Within r2SCAN with semicore states, an O atom (bonded to 3 In at 2.00 to 2.15 Å) in a-InGaZnO4 (low density, 5.24 g/cc) (defect-free, quenched sample 1) (remark: such values missed their lab check; a learned potential made the glass) is found to have a quadrupole coupling C_Q of ¹⁷O of -4.81 MHz.